Simulation summary

| crystal | symmetry | functional | bulk modulus K [GPa] |
|---|---|---|---|
| YMn3Al9 | C2/m | r²SCAN | 93 |
| TaIrPd2 | Amm2 | r²SCAN | 265 |
| WCo5Ga4 | P4/mmm | r²SCAN | 181 |
| KBrCl | C2/m | r2SCAN+rVV10 | 15 |